Computed values

crystal  case  method  remark  site-projected s spin magnetisation (PAW sphere) [electrons]  l = 1 projected spin population in the atom's PAW augmentation sphere [electrons]  d contribution to the atomic spin moment inside the PAW sphere [electrons]
non-crystalline InGaZnO4 formed by cooling at 270 kelvin per picosecond  In atom (neighbours O at 2.04, 2.09, 2.10, 2.18 and 2.33 Å; nearest metal Ga at 2.98 Å; 4.19 Å from the defect) at an O vacancy (charge +1; the missing O was bonded to 2 In and 1 Ga; nearest metals Ga at 2.0 Å, In at 2.3 Å, In at 2.6 Å, Zn at 2.8 Å and In at 3.1 Å)  r²SCAN  a learned potential made the glass; this form is never the stable one in HSE06  0.005  0.002  0.000
amorphous Ga-Zn oxide (Ga:Zn = 1:1)  Zn atom (neighbours O at 1.92, 1.98, 2.05 and 2.17 Å; nearest metal Ga at 2.82 Å; 2.34 Å from the defect) at an O vacancy holding one H (charge 0; as H on metal; the missing O was bonded to 1 Ga and 2 Zn; nearest metals Ga at 1.6 Å, Zn at 1.7 Å, Zn at 2.3 Å, Ga at 3.2 Å and Ga at 3.4 Å)  r²SCAN  a learned potential made the glass; this form is never the stable one in HSE06  -0.001  0.000  0.004
amorphous In-Ga-Zn oxide (In:Ga:Zn = 1:3:2)  Ga atom (neighbours O at 1.86, 1.88, 1.88 and 1.94 Å; nearest metal Ga at 3.04 Å; 3.99 Å from the defect) at an O vacancy holding one H (charge 0; as H on metal; the missing O was bonded to 1 Ga and 3 Zn; nearest metals Zn at 1.4 Å, Ga at 1.8 Å, Ga at 3.2 Å, Zn at 3.4 Å and Ga at 3.6 Å)  r²SCAN  a learned potential made the glass; this form is never the stable one in HSE06  0.003  0.002  0.000
amorphous In-Ga-Zn oxide (In:Ga:Zn = 1:2:1)  Ga atom (neighbours O at 1.87, 1.88, 1.90 and 2.02 Å; nearest metal Zn at 2.83 Å; 1.85 Å from the defect) at an O vacancy holding one H (charge 0; as H on metal; the missing O was bonded to 1 In and 2 Ga; nearest metals In at 1.7 Å, Ga at 1.8 Å, In at 2.7 Å, Ga at 2.8 Å and Ga at 3.3 Å)  r²SCAN  a learned potential made the glass; it may ionize in a larger cell; this form is never the stable one in HSE06  0.044  0.041  0.012